Simulation summary

crystal, space group, system, lab value, method, electron affinity [eV]
AlIn5As6, Cm, "(010) surface, 12.8 Å film", -, PBEsol, 4.21
t-hafnium oxide, -, "(100) surface plane, film thickness 8.8 Å", HfO2 (phase not stated): electron affinity = 2.7 eV, r²SCAN, 1.56
rhombohedral CdPbSSe, "R3m, rhombohedral", "(11-20) surface plane, film thickness 8.2 Å", -, vdW-DF-C09, 3.65
trigonal ordered Ga0.5Al0.5N, "P3m1, trigonal", "(11-20) surface plane, film thickness 7.9 Å", -, PBE, 3.49
orthorhombic ordered Ga0.2Al0.8As, "Imm2, orthorhombic", "(100) surface plane, film thickness 8.0 Å", -, PBE, 4.17
rhombohedral ScCdInO4, "R3m, rhombohedral", "(11-20) surface plane, film thickness 6.8 Å", -, PBE0+D3(BJ)-ATM, 2.98
half-Heusler LuNiSb, "F-43m, cubic", "(110) surface plane, film thickness 4.4 Å", -, PBE, 3.19
sphalerite-type cadmium selenide, -, "(110) surface plane, film thickness 12.9 Å", "CdSe (hexagonal, P63mc): electron affinity = 4.95 eV", TPSS, 4.34